DFT results

dried amorphous SiO2, with strained, exposed Si and 1.4 free OH per nm², C atom (bonded to 3 C) of intact adsorbed benzaldehyde, coverage 0.69 per nm² by r²SCAN on r²SCAN+rVV10 geometries (remark: one small patch, and a learned potential made the glass; the surface is metastable, as it has a lower form; at best metastable, as a reacted form is lower) -> ground-state partial charge on C from Bader analysis 0.00 e, Bader charge on C in the core-hole state, including the charge of the hole -1.27 e, change in adsorbate Bader electron population from the ground state to the core-hole state (overestimates electron transfer) 0.13